AlAs (aluminum arsenide) (F-43m, #216), coherent twin boundary with (111) as the twin plane, rotation twin, repeat distance 36 Å along the normal by TASK on r²SCAN geometries (remark: not checked against measurements; a shift away from the gap comes only from the repetition) → calculated decrease in band gap -0.042 eV, valence band edge shift with respect to the perfect crystal 0.010 eV, conduction band offset relative to the perfect crystal (positive upward) 0.053 eV
InAs (indium arsenide) (F-43m, #216), (110) antiphase boundary, laterally shifted from the ideal geometry, under 2% biaxial tension in the fault plane, 30 Å between periodic faults by TASK on r²SCAN geometries (remark: not checked against measurements; a shift away from the gap comes only from the repetition) → calculated decrease in band gap 0.295 eV, valence band edge shift with respect to the perfect crystal 0.297 eV, conduction band offset relative to the perfect crystal (positive upward) 0.002 eV
SiC (silicon carbide) (P6₃mc, #186), Holt-type inversion domain boundary on (10-10), translation state displaced in-plane from the ideal structure, recurring with a period of 30 Å by HSE06 on r²SCAN geometries (remark: not checked against measurements; a shift away from the gap comes only from the repetition) → calculated decrease in band gap 0.664 eV, valence band edge shift with respect to the perfect crystal 0.668 eV, conduction band offset relative to the perfect crystal (positive upward) 0.004 eV
AlN (aluminum nitride) (P6₃mc, #186), IDB*-type inversion domain boundary on the (10-10) plane, εzz = −3% (z ∥ plane normal), enthalpy at the corresponding fixed σzz, repeat distance 28 Å by HSE06 on r²SCAN geometries (remark: not checked against measurements) → calculated decrease in band gap 0.111 eV, valence band edge shift with respect to the perfect crystal 0.097 eV, conduction band offset relative to the perfect crystal (positive upward) -0.015 eV, calculated band gap of the perfect crystal 5.956 eV